Computed values

r2SCAN on r2SCAN+rVV10 geometries run on adsorbate-free CoSi₂(111) cut to expose an intact Si-Co-Si sandwich layer, surface Co atom (bonded to 7 Si, and to Si of the adsorbate; 0.4 Å below the adsorbate-free surface's top heavy atom) beside reacted SiBr4 (split into Br2Si (on Co and Si) and 2 × Br (on Co and Si)), θ = 0.91 nm⁻² (remark: other products may be lower) finished: Co Bader charge (ground state) = -1.06 e, atoms-in-molecules (AIM) charge on Co with the core vacancy present and its charge counted = -0.77 e
r²SCAN run on Co interstitial in a-LaAlO₃, q = +2, average of the lowest-energy sites of the cells (remark: a learned potential made the glass) finished: net Bader charge of Co = 1.29 e, total spin moment of the cell = 3 μ_B
r2SCAN on r2SCAN+rVV10 geometries run on bare W(110) surface, Co atom (in C5H5Co; bonded to 5 C, and to 4 W of the surface) of the adsorbed product of the step CoCp2 → Co(C5H5)* + C5H5*, θ = 0.88 nm⁻² (remark: the product may have lower forms) finished: Co Bader charge (ground state) = -0.18 e, atoms-in-molecules (AIM) charge on Co with the core vacancy present and its charge counted = -0.17 e, number of electrons gained by the adsorbate on core-hole formation from Bader analysis, which overestimates the charge transfer = 0.95
r²SCAN run on HfC (Fm3̄m), Co interstitial migration finished: Bader atomic charge of cobalt in the transition-state configuration = -0.06 e, Co magnetic moment at the saddle point = 0.95 μ_B, relaxation volume at the saddle point = 17.2 Å3, minimum Co-C distance at the transition state = 1.82 Å, minimum Co-Hf distance at the transition state = 2.13 Å